DFT results

With HSE06 on r2SCAN geometries, we obtain for an O atom (bonded to 1 In, 1 Ga and 1 Zn; 2.66 Å from the defect) at interstitial H (charge -1; as H on metal; nearest metals In at 1.7 Å, Ga at 2.5 Å, Ga at 3.1 Å, Ga at 3.1 Å and In at 3.2 Å) in non-crystalline In–Ga–Zn oxide with [In]:[Ga]:[Zn] = 1:2:1 (remark: such values missed their lab check; a learned potential made the glass; usually not the lowest form at this charge) a ¹⁷O quadrupolar coupling constant C_Q of 4.46 MHz.
With r2SCAN with semicore states, we obtain for an O atom (bonded to 1 Ga and 3 Zn at 1.92 to 2.03 Å) in amorphous Ga-Zn-O with Ga:Zn = 1:2 (defect-free, melt-quenched sample 5) (remark: such values missed their lab check; a learned potential made the glass) a ¹⁷O quadrupolar coupling constant C_Q of 1.81 MHz.
Calculations on an O atom (bonded to 4 In; 2.64 Å from the defect) at interstitial H (charge -1; as H on metal; nearest metals In at 1.8 Å, In at 1.9 Å, In at 3.0 Å, In at 3.1 Å and In at 3.1 Å) in amorphous In-Ga-O with In:Ga = 3:1 with r²SCAN (remark: such values missed their lab check; a learned potential made the glass; usually not the lowest form at this charge) yield a ¹⁷O quadrupolar coupling constant C_Q of -2.43 MHz and a quadrupole asymmetry parameter η of 0.50.
With LAK on r2SCAN geometries, we obtain for an O atom (bonded to 2 In and 2 Ga; 3.77 Å from the defect) at an O vacancy (charge 0; the missing O was bonded to 1 In and 2 Ga; nearest metals In at 1.5 Å, Ga at 1.9 Å, In at 3.2 Å, Ga at 3.2 Å and Ga at 3.4 Å) in amorphous In-Ga-O with In:Ga = 2:1 (remark: such values missed their lab check; a learned potential made the glass; includes a lasting rearrangement of the glass) a ¹⁷O quadrupolar coupling constant C_Q of -0.87 MHz.
Calculations on an O atom (neighbours Ga at 1.86 Å (which has 4 O), Ga at 2.09 Å (6 O), In at 2.22 Å (5 O), In at 2.33 Å (5 O); 3.44 Å from the defect) at an O vacancy holding one H (charge -1; as H on metal; the missing O was bonded to 2 In and 2 Ga; nearest metals Ga at 1.8 Å, In at 2.4 Å, Ga at 2.5 Å, In at 3.1 Å and In at 3.3 Å) in non-crystalline In–Ga–Zn oxide with [In]:[Ga]:[Zn] = 2:3:1 with r²SCAN (remark: such values missed their lab check; a learned potential made the glass; it may ionize in a larger cell; metals trap two of the electrons, and in HSE06 such forms are almost never as stable as charge +1) yield a ¹⁷O quadrupolar coupling constant C_Q of -2.96 MHz and a quadrupole asymmetry parameter η of 0.77.
Calculations on an O atom (bonded to 1 In, 1 Ga and 1 Zn at 1.82 to 2.10 Å) in non-crystalline In–Ga–Zn oxide with [In]:[Ga]:[Zn] = 1:4:1 (defect-free, melt-quenched sample 7) with LAK on r2SCAN geometries (remark: such values missed their lab check; a learned potential made the glass) yield a ¹⁷O quadrupolar coupling constant C_Q of 5.17 MHz.
With r²SCAN, we obtain for an O atom (bonded to 2 In and 1 Zn; 1.52 Å from the defect) at interstitial H (charge +1; as a hydroxyl; nearest metals Zn at 2.5 Å, In at 2.6 Å, In at 2.6 Å, In at 2.7 Å and In at 3.1 Å) in amorphous In-Zn-O with In:Zn = 1:1 (remark: such values missed their lab check; a learned potential made the glass; includes a lasting rearrangement of the glass) a ¹⁷O quadrupolar coupling constant C_Q of 2.95 MHz and a quadrupole asymmetry parameter η of 0.30.
Calculations on an O atom (bonded to 1 In and 2 Zn; 3.09 Å from the defect) at an O vacancy holding one H (charge -1; as H on metal; the missing O was bonded to 1 In and 3 Zn; nearest metals Zn at 1.5 Å, Zn at 1.9 Å, In at 2.2 Å, Zn at 2.7 Å and Zn at 2.9 Å) in amorphous In-Zn-O with In:Zn = 1:3 with LAK on r2SCAN geometries (remark: such values missed their lab check; a learned potential made the glass; it may ionize in a larger cell; metals trap two of the electrons, and in HSE06 such forms are almost never as stable as charge +1) yield a ¹⁷O quadrupolar coupling constant C_Q of 4.26 MHz.
With r²SCAN, we obtain for an O atom (bonded to 2 In and 1 Zn; 3.29 Å from the defect) at an O vacancy (charge 0; the missing O was bonded to 3 In; nearest metals In at 1.7 Å, In at 2.1 Å, In at 2.5 Å, In at 3.1 Å and In at 3.1 Å) in non-crystalline In–Ga–Zn oxide with [In]:[Ga]:[Zn] = 4:1:1 (remark: such values missed their lab check; a learned potential made the glass; it may ionize in a larger cell) a ¹⁷O quadrupolar coupling constant C_Q of 4.36 MHz and a quadrupole asymmetry parameter η of 0.43.
With LAK on r2SCAN geometries, we obtain for an O atom (bonded to 2 Ga and 1 Zn; 2.65 Å from the defect) at an O vacancy holding one H (charge -1; as H on metal; the missing O was bonded to 2 Ga and 2 Zn; nearest metals Ga at 1.7 Å, Zn at 2.1 Å, Ga at 2.3 Å, Zn at 2.4 Å and Zn at 2.8 Å) in amorphous Ga-Zn-O with Ga:Zn = 1:1 (remark: such values missed their lab check; a learned potential made the glass; it may ionize in a larger cell; metals trap two of the electrons; the sign means little, as η is near 1) a ¹⁷O quadrupolar coupling constant C_Q of -4.12 MHz.
Calculations on an O atom (bonded to 3 In and 1 Zn; 2.71 Å from the defect) at an O vacancy holding one H (charge -1; as H on metal; the missing O was bonded to 2 In and 2 Zn; nearest metals Zn at 1.5 Å, In at 1.7 Å, Zn at 2.1 Å, In at 2.5 Å and In at 3.5 Å) in non-crystalline In–Ga–Zn oxide with [In]:[Ga]:[Zn] = 2:1:3 with LAK on r2SCAN geometries (remark: such values missed their lab check; a learned potential made the glass; it may ionize in a larger cell; metals trap two of the electrons, and in HSE06 such forms are almost never as stable as charge +1) yield a ¹⁷O quadrupolar coupling constant C_Q of 0.43 MHz.
Calculations on an O atom (bonded to 3 In and 1 Ga; 2.75 Å from the defect) at interstitial H (charge -1; as a hydroxyl; nearest metals Ga at 2.5 Å, In at 2.7 Å, In at 2.9 Å, In at 2.9 Å and In at 2.9 Å) in amorphous In-Ga-Zn oxide (In:Ga:Zn = 10:1:1) with r²SCAN (remark: such values missed their lab check; a learned potential made the glass; metals trap two of the electrons, and in HSE06 such forms are almost never as stable as charge +1; the sign means little, as η is near 1) yield a ¹⁷O quadrupolar coupling constant C_Q of -2.43 MHz and a quadrupole asymmetry parameter η of 0.96.